Computed values

Q: What does PET-OMAD-S (machine-learned potential) give for lanthanum copper boride (LaCu3B) (Pm-3m)?
A: The enthalpy of formation is 0.08 eV per atom.